Calculated properties

Sc2Fe2Ge2C (space group C2/m) was studied in r²SCAN, where its DOS at EF equals 0.35 per eV per atom.
CaAuIn (space group P-6m2) was studied in r²SCAN, where its DOS at EF equals 0.41 per eV per atom.